Simulation summary

An O atom (bonded to 1 In and 2 Zn; 2.98 Å from the defect) at interstitial H (charge -1; as H on metal; nearest metals Zn at 1.6 Å, Zn at 2.6 Å, Ga at 2.7 Å, Zn at 3.1 Å and In at 3.1 Å) in reduced-density amorphous InGaZnO4 (ρ = 5.24 g cm⁻³) was studied in r²SCAN (remark: such values missed their lab check; a learned potential made the glass; usually not the lowest form at this charge), where its ¹⁷O quadrupole coupling C_Q (eQV_zz/h) equals 4.74 MHz and its EFG tensor asymmetry equals 0.16.